DFT results

trigonal Cd2SeCl2 in P-3m1; r²SCAN+D4; DOS effective mass of electrons mde 0.88 m0; smallest splitting between the lowest and next conduction bands near the conduction band minimum 2.91 eV; minimum directional electron effective mass 0.27 m0; heaviest principal electron mass 1.03 m0; energy separation to the next conduction band at the CBM 3.19 eV; hole DOS mass 4.05 m0
tetragonal ScHgI5 in I-4; r²SCAN+rVV10; DOS effective mass of electrons mde 1.46 m0; minimum directional electron effective mass 1.12 m0; heaviest principal electron mass 2.09 m0; energy separation to the next conduction band at the CBM 0.66 eV; hole DOS mass 2.96 m0; minimum eigenvalue of the hole effective-mass tensor 1.09 m0
tetragonal AlInAg2Te4 in I-4; r²SCAN+rVV10; DOS effective mass of electrons mde 0.12 m0; minimum directional electron effective mass 0.12 m0; heaviest principal electron mass 0.13 m0; energy separation to the next conduction band at the CBM 1.23 eV; hole DOS mass 0.82 m0; minimum eigenvalue of the hole effective-mass tensor 0.52 m0
orthorhombic BiSCl in Pnma; DFT-r2SCAN; DOS effective mass of electrons mde 1.93 m0; r2SCAN electron effective mass mn* (minimum over directions) 0.32 m0; heaviest principal electron mass 1.85 m0; energy separation to the next conduction band at the CBM 0.15 eV; hole DOS mass 2.67 m0; minimum eigenvalue of the hole effective-mass tensor 1.49 m0
Pb4OSe3 in P21/m; r²SCAN+rVV10; DOS effective mass of electrons mde 0.86 m0; minimum directional electron effective mass 0.20 m0; heaviest principal electron mass 8.28 m0; energy separation to the next conduction band at the CBM 0.09 eV; hole DOS mass 0.51 m0; minimum eigenvalue of the hole effective-mass tensor 0.12 m0
tetragonal La2CaTe4 in I-42d; r²SCAN+rVV10; DOS effective mass of electrons mde 0.55 m0; minimum directional electron effective mass 0.45 m0; heaviest principal electron mass 0.72 m0; energy separation to the next conduction band at the CBM 0.11 eV; hole DOS mass 2.74 m0; minimum eigenvalue of the hole effective-mass tensor 0.53 m0
GaSnO(BO3) in Pnma; DFT-r2SCAN; DOS effective mass of electrons mde 5.60 m0; minimum directional electron effective mass 0.47 m0; heaviest principal electron mass 3.43 m0; energy separation to the next conduction band at the CBM 0.58 eV; hole DOS mass 2.09 m0; minimum eigenvalue of the hole effective-mass tensor 1.03 m0
tetragonal MoSnO4 in I41/a; DFT-r2SCAN; DOS effective mass of electrons mde 4.66 m0; minimum directional electron effective mass 0.66 m0; heaviest principal electron mass 23.05 m0; energy separation to the next conduction band at the CBM 0.62 eV; hole DOS mass 3.05 m0; minimum eigenvalue of the hole effective-mass tensor 0.79 m0
CaSnN2 in Pna21; DFT-r2SCAN; DOS effective mass of electrons mde 0.29 m0; minimum directional electron effective mass 0.28 m0; heaviest principal electron mass 0.34 m0; energy separation to the next conduction band at the CBM 2.48 eV; hole DOS mass 2.94 m0; minimum eigenvalue of the hole effective-mass tensor 0.72 m0
monoclinic ZnSiSbAs in Cc; r²SCAN+rVV10; DOS effective mass of electrons mde 1.27 m0; minimum directional electron effective mass 0.28 m0; heaviest principal electron mass 0.31 m0; energy separation to the next conduction band at the CBM 0.47 eV; hole DOS mass 0.30 m0; minimum eigenvalue of the hole effective-mass tensor 0.15 m0
hexagonal SrBaLi2Sb2 in P63/mmc; r²SCAN+rVV10; DOS effective mass of electrons mde 2.20 m0; minimum directional electron effective mass 0.50 m0; heaviest principal electron mass 2.97 m0; energy separation to the next conduction band at the CBM 0.10 eV; hole DOS mass 0.61 m0; minimum eigenvalue of the hole effective-mass tensor 0.10 m0
PtRhSe2I2 in P2/m; r²SCAN+rVV10; DOS effective mass of electrons mde 1.41 m0; minimum directional electron effective mass 0.44 m0; heaviest principal electron mass 2.87 m0; energy separation to the next conduction band at the CBM 0.98 eV; hole DOS mass 2.56 m0; minimum eigenvalue of the hole effective-mass tensor 0.67 m0
trigonal Mn2CaAs2 in P-3m1; r²SCAN+rVV10; DOS effective mass of electrons mde 2.98 m0; minimum directional electron effective mass 0.98 m0; heaviest principal electron mass 1.10 m0; energy separation to the next conduction band at the CBM 1.05 eV; hole DOS mass 0.87 m0; minimum eigenvalue of the hole effective-mass tensor 0.34 m0
tetragonal ZnHgGeSe4 in I-4; r²SCAN+rVV10; DOS effective mass of electrons mde 0.14 m0; minimum directional electron effective mass 0.14 m0; heaviest principal electron mass 0.16 m0; energy separation to the next conduction band at the CBM 1.36 eV; hole DOS mass 2.01 m0; minimum eigenvalue of the hole effective-mass tensor 0.56 m0
cubic FeCuLa2O6 in Fm-3m; r²SCAN+U; DOS effective mass of electrons mde 1.52 m0; smallest splitting between the lowest and next conduction bands near the conduction band minimum 1.76 eV; minimum directional electron effective mass 0.82 m0; heaviest principal electron mass 0.82 m0; energy separation to the next conduction band at the CBM 1.97 eV; hole DOS mass 3.22 m0
In2TeSe2 in Cc; r²SCAN+rVV10; DOS effective mass of electrons mde 0.15 m0; minimum directional electron effective mass 0.13 m0; heaviest principal electron mass 0.18 m0; energy separation to the next conduction band at the CBM 0.50 eV; hole DOS mass 1.25 m0; minimum eigenvalue of the hole effective-mass tensor 0.37 m0